Relaxed structures from a DFT study of the reaction SiH2Cl* → SiHCl* + H* (decomposition of an adsorbed fragment; the group's H moves to a surface Si atom that is three or more bonds from its site, and its Si atom bonds to a surface Si atom that is two bonds from its site) at the two atoms of one dimer (Si-SiH2Cl and Si-Cl) on otherwise clean Si(001)-2×1, strained by +3.0% in its plane

They can include metastable forms and reference structures, such as a clean host or a free molecule. Learned potentials proposed many of the starting structures, and made any amorphous part.

A slab (Cl2H34Si113), relaxed in r2SCAN+rVV10 with the first 64 atoms held:
149
Lattice="15.836 0 0 0 15.836 0 0 0 25" pbc="T T F"
H 1.98 0.826 6
H 5.939 0.826 6
H 9.898 0.826 6
H 13.857 0.826 6
H 1.98 3.134 6
H 5.939 3.134 6
H 9.898 3.134 6
H 13.857 3.134 6
H 1.98 4.785 6
H 5.939 4.785 6
H 9.898 4.785 6
H 13.857 4.785 6
H 1.98 7.093 6
H 5.939 7.093 6
H 9.898 7.093 6
H 13.857 7.093 6
H 1.98 8.744 6
H 5.939 8.744 6
H 9.898 8.744 6
H 13.857 8.744 6
H 1.98 11.052 6
H 5.939 11.052 6
H 9.898 11.052 6
H 13.857 11.052 6
H 1.98 12.703 6
H 5.939 12.703 6
H 9.898 12.703 6
H 13.857 12.703 6
H 1.98 15.011 6
H 5.939 15.011 6
H 9.898 15.011 6
H 13.857 15.011 6
Si 1.98 1.98 6.943
Si 5.939 1.98 6.943
Si 9.898 1.98 6.943
Si 13.857 1.98 6.943
Si 1.98 5.939 6.943
Si 5.939 5.939 6.943
Si 9.898 5.939 6.943
Si 13.857 5.939 6.943
Si 1.98 9.898 6.943
Si 5.939 9.898 6.943
Si 9.898 9.898 6.943
Si 13.857 9.898 6.943
Si 1.98 13.857 6.943
Si 5.939 13.857 6.943
Si 9.898 13.857 6.943
Si 13.857 13.857 6.943
Si 0 1.98 8.273
Si 3.959 1.98 8.273
Si 7.918 1.98 8.273
Si 11.877 1.98 8.273
Si 0 5.939 8.273
Si 3.959 5.939 8.273
Si 7.918 5.939 8.273
Si 11.877 5.939 8.273
Si 0 9.898 8.273
Si 3.959 9.898 8.273
Si 7.918 9.898 8.273
Si 11.877 9.898 8.273
Si 0 13.857 8.273
Si 3.959 13.857 8.273
Si 7.918 13.857 8.273
Si 11.877 13.857 8.273
Si 15.773 0 9.598
Si 4.018 3.962 9.603
Si 7.903 3.965 9.613
Si 11.908 3.97 9.624
Si 15.811 3.961 9.608
Si 3.969 7.912 9.593
Si 7.868 7.917 9.591
Si 11.917 7.906 9.581
Si 15.788 7.915 9.589
Si 4.007 11.886 9.582
Si 7.898 11.881 9.59
Si 11.947 11.888 9.584
Si 15.827 11.88 9.598
Si 3.98 15.832 9.613
Si 7.869 15.83 9.615
Si 11.873 15.827 9.62
Si 1.944 0.001 10.822
Si 2.007 3.959 10.823
Si 1.951 7.917 10.822
Si 9.898 7.898 10.781
Si 2.014 11.881 10.82
Si 9.935 11.895 10.785
Si 9.898 3.993 10.885
Si 9.857 15.801 10.885
Si 13.825 -0.001 11.036
Si 5.966 3.966 11.047
Si 13.868 3.966 11.048
Si 5.907 7.906 11.009
Si 13.851 7.91 11.016
Si 5.944 11.897 11
Si 13.89 11.881 11.022
Si 5.924 15.824 11.059
Si 9.988 9.894 11.962
Si 1.973 1.98 12.108
Si 9.879 1.979 12.14
Si 1.974 5.938 12.108
Si 1.995 9.9 12.103
Si 1.975 13.858 12.108
Si 9.875 5.994 12.174
Si 9.855 13.802 12.174
Si 5.913 9.908 12.327
Si 5.93 1.981 12.431
Si 13.851 1.977 12.428
Si 5.931 5.954 12.44
Si 13.848 5.952 12.433
Si 13.896 9.891 12.381
Si 13.86 13.852 12.419
Si 5.941 13.832 12.454
Si 8.092 9.908 13.292
Si 11.78 9.896 13.514
Si 0.124 1.881 13.628
Si 8.027 1.9 13.645
Si 3.821 2.077 13.628
Si 11.743 2.056 13.634
Si 3.821 5.839 13.625
Si 11.733 5.944 13.647
Si 0.125 6.043 13.628
Si 0.144 9.8 13.612
Si 3.851 10 13.616
Si 3.823 13.753 13.627
Si 11.755 13.769 13.631
Si 0.127 13.955 13.63
Si 8.003 6.082 13.721
Si 8.028 13.792 13.731
Si 1.002 3.961 14.337
Si 2.96 7.925 14.326
Si 1.015 11.878 14.333
Si 2.946 15.832 14.339
Si 8.896 3.989 14.376
Si 10.859 15.818 14.358
Si 11.123 7.98 14.736
Si 8.712 8.16 14.77
Si 8.686 11.672 14.764
Si 11.091 11.781 14.771
Si 11.117 3.993 14.864
Si 8.645 15.796 14.88
Si 0.72 0 14.989
Si 3.227 3.959 14.984
Si 0.738 7.926 14.973
Si 3.241 11.872 14.984
H 6.472 9.891 16.091
Si 7.959 9.91 16.235
H 11.61 11.747 16.168
Cl 11.837 8.078 16.687
Cl 8.381 9.921 18.255
